Compound  Space group  Case  Functional  Remark  Result  expt.
Na2CrV3O8  P1, #1  -  PBE+U  -  average volume per atom 12.1 Å3/atom  -
1:2 ordered perovskite barium magnesium niobium oxide  -  at a pressure of 5 GPa  r2SCAN meta-GGA  -  volume change -3.181 %  -
gallium monoarsenide  R-3m, #166  -  LAK  -  computed Eg 0.79 eV  GaAs (cubic (Td)): band gap 1.5 eV (single crystal, direct)
Cs5Co2FeO6  I-42d, #122  -  PBE+U  -  computed E_CBM − E_VBM over the mesh k-points only (may exceed the true Eg, taken as 0 if below 0.1 eV) 1.92 eV  -
Ca4AlGa3Si4H4  P3m1, #156  -  MACE-MPA-0 (machine-learned potential)  -  enthalpy of formation -0.42 eV atom⁻¹  -
Na2TaNbO6  R-3  -  HSE06@PBE  -  computed Eg 4.23 eV  -
AuIn  P4/mmm, #123  initial space group P4/mmm  DFT (PBE)  -  average volume per atom 21.3 Å3/atom  -
cristobalite-like GeSe2  I-42d  -  DFT (PBE)  -  average volume per atom 29.4 Å3/atom  -
Ga2Ge2O7  C2/c, #15  -  DFT (PBE)  -  electron band mass 0.29 m₀  -
NbW3Se8  P-6m2, #187  -  rVV10  -  enthalpy of formation -0.54 eV atom⁻¹  -
ordered Mg0.5Zn0.5Se  P63mc, #186  ε_biax = +3.6% in the (0001) plane  DFT (PBE)  -  average volume per atom 26.4 Å3/atom  -
Sc2AlBN4  Pm, #6  -  DFT-LDA  doubtful: it includes the strain energy of another functional's geometry  enthalpy of formation -1.58 eV atom⁻¹  -